First-principles data

Formula & Space group & Case & Method & Result \\
\hline
AuCs$_2$FO & Cmcm & - & HSE06 & energy of formation -1.51 eV per atom \\
PtBr4 & I41/a & gap: HSE06, wavelength: 589, thickness: 500 & r2SCAN+rVV10 with independent particles and HSE06's gap, at long wavelengths & long-wave refractive index by independent particles 2.71; long-wave birefringence by independent particles 0.127 \\